First-principles data

Compound & System & Theory & Remark & Minimum eigenvalue of ΔPij = Pij(saddle) − ⟨Pij(ground state)⟩, averaged over orientations, P being the elastic dipole tensor (positive for expansion) [eV] & Second-largest eigenvalue of the migration dipole tensor P_sad − ⟨Pgs⟩, ground state averaged over its orientations, positive sign for dilation [eV] & Maximum eigenvalue of the elastic dipole difference P_saddle − ⟨Pgs⟩, with ⟨ ⟩ the average over orientations (positive = expansive) [eV] \\
\hline
rutile GeO2 & Pd hopping between interstitial positions, path: the lowest for long-range travel along one line, charge +2 & DFT-r2SCAN & not checked against measurements & -3.0 & 1.1 & 1.1 \\